Computed values

With HSE06 hybrid DFT, we obtain for monoclinic K2I3Br (space group C2/m) a reciprocal of the direction-averaged inverse hole effective mass of 0.874 m_e. Calculations on rhombohedral CoTeBr (space group R3m) with r²SCAN+rVV10 (remark: doubtful) yield a reciprocal of the direction-averaged inverse hole effective mass of 1.740 m_e.